Simulation summary

formula	space group	system	theory	result
monoclinic HgAl4	P21/m, monoclinic	(001) facet	the study of adsorption in HSE06+D4 (starting from r2SCAN's structures)	ΔE_O* (HSE06+D4) 2.66 eV
tetragonal LaGa6	P4/nbm, tetragonal	(201) facet	the study of adsorption in HSE06+D4 (starting from r2SCAN's structures)	ΔE_O* (HSE06+D4) -0.64 eV
orthorhombic YAu3	Pmmn, orthorhombic	(001) facet	the study of adsorption in HSE06+D4 (starting from r2SCAN's structures)	ΔE_O* (HSE06+D4) 0.76 eV
CuAu	Pmma	(100) surface	the study of adsorption in HSE06+D4 (starting from r2SCAN's structures)	ΔE_O* (HSE06+D4) 2.09 eV; OH adsorption energy (HSE06+D4) 0.69 eV; E_ads(O) − E_ads(OH) (HSE06+D4) 1.40 eV